Crystal & Symmetry & Case & Functional & Remark & Result \\
\hline
InB₂N₃ & P3m1, trigonal & - & GGA-PBEsol & - & softest optical mode frequency at q = 0 (negative if unstable) 61.99 cm-1 \\
MnFe₂CoNi₈ & Pmm2, orthorhombic & -2.4% uniaxial deformation along [010] & MEAM (force field) & - & strain-induced change in total energy 3.512 meV per atom; axial stress under uniaxial loading (tensile positive) -4.118 GPa \\
Y₂TaAsO₈ & Cm, monoclinic & - & r²SCAN & doubtful & directionally averaged hole effective mass (harmonic mean) 3.159 m0 \\
RuIrSi₄ & R3̄m, rhombohedral & - & GGA-PBE & - & density of states N(E) averaged over approximately EF ± 0.2 eV 0.404 states/eV per atom \\